Calculated properties

According to PET-MAD-S 1.6 (machine-learned potential), Ge (P43212) has a Hill-averaged shear modulus GH of 42.20 GPa, an E_VRH of 101.3 GPa, an elastic stiffness constant C11 of 142.4 GPa, an elastic stiffness constant C12 of 25.95 GPa, an elastic stiffness constant C13 of 28.69 GPa and an elastic stiffness constant C33 of 75.53 GPa. As measured, Ge (Fd-3m) has a Young's modulus of 128 GPa. As measured, Ge (diamond, Fd-3m) has a shear modulus of 56.6 GPa (isotropic polycrystal average).